formula; case; method; remark; result
interstitial H in amorphous In-Ga-Mg oxide (In:Ga:Mg = 1:1:1); 154-atom sample no. 5; DD-PBE0; "a learned potential made the glass; not checked against measurements"; "position of the (+1/-1) defect level below the bottom of the conduction band (energetically most favourable site for each charge, hydride centres only at -1) -0.34 eV; thermodynamic (+1/-1) level measured downwards from the conduction band minimum, with the site optimized separately for each charge state -0.02 eV"
O vacancy filled by one H in amorphous In-Sn-Zn oxide, In:Sn:Zn atomic ratio 4:1:1; site-averaged value; HSE06 (relaxed in HSE06); "a learned potential made the glass; not checked against measurements; the RPA puts such levels lower in energy; some of its traps are shallow in r2SCAN, and may ionise in a larger cell; leaves out sites that trap nothing; at some sites another trap is over 1 eV lower"; (1+/1-) charge transition level below the CBM -1.04 eV
fluorine-on-oxygen substitutional defect in InGaZnO4 (amorphous, 270 K/ps cooling); on a fourfold-coordinated O site with Zn (1.87, 1.98 Å) and In (2.08, 2.22 Å) neighbors in the defect-free host; DFT-HSE06; "a learned potential made the glass; not checked against measurements; one site in one model; one of its charges may have a lower form; includes a lasting rearrangement of the glass"; (1+/1-) charge transition level below the CBM -0.99 eV
Sn on B's site beside O on N's site in free-standing monolayer h-BN; -; dielectric-dependent range-separated hybrid r²SCAN; "the conduction band edge is a weakly bound state; such values missed their lab check"; "(1+/0) charge transition level below the CBM 7.01 eV; (0/1-) charge transition level below the CBM 1.35 eV"